Computed values

## trigonal Sn3Ge8Pb in P3m1
GFN1-xTB (tight binding) results
volume: 27.5 Å³ per atom

## rhombohedral vanadium lead oxide (VPbO2) in R-3m, -2% uniaxial strain along [11-20]
SevenNet-l3i5 (machine-learned potential) results
volume: 15.5 Å³ per atom

## Na2CdCl2Br2 in I4/mmm
r²SCAN results
volume: 28.9 Å³ per atom

## trigonal Al2NP in P3m1, +0.8% biaxial strain in the (11-20) plane
GGA-PBEsol results
volume: 15.1 Å³ per atom

## CdHgZnS3 in Cm
GGA-PBEsol results
volume: 22.9 Å³ per atom

## rhombohedral ordered Cd0.4Hg0.6S0.4Te0.6 in R3m
r²SCAN results
volume: 31.3 Å³ per atom

## tetragonal Mn2OsAl3 intermetallic in P4/mmm
HSE06 results
remark: doubtful
volume: 14.6 Å³ per atom

## monoclinic PbLaO2F in P2_1/m
SevenNet-0 (machine-learned potential) results
volume: 20.3 Å³ per atom

## antiperovskite Co4N, +3% biaxial strain in the (111) plane
SevenNet-0 (machine-learned potential) results
volume: 10.6 Å³ per atom

## cubic ordered Mg0.75Hg0.25S in P-43m, -0.75% uniaxial strain along [001]
PET-OMAD-S (machine-learned potential) results
volume: 23.1 Å³ per atom

## tetragonal Rb2HgGeSe4 in I-42m
HSE06 results
volume: 30.8 Å³ per atom

## AlNb2C2 in Immm
MS1 results
volume: 12.3 Å³ per atom

## orthorhombic TiCrRu5Ir intermetallic in Amm2, at 16 GPa
r²SCAN results
volume: 13.0 Å³ per atom

## tetragonal Ti4Pd intermetallic in I4/mmm
r2SCAN+SOC results
volume: 16.5 Å³ per atom

## rhombohedral ordered In0.5Al0.5N in R3m, +0.8% biaxial strain in the (10-10) plane
r²SCAN results
volume: 13.1 Å³ per atom

## BaTaN2 in R-3m
optB88-vdW results
volume: 14.9 Å³ per atom